Crystal, Symmetry, System, Theory, Remark, Work function φ [eV]
HfS, I4_1md, "(110)-oriented surface, 3.6-Å-thick slab", hybrid DFT (HSE06), doubtful, 2.92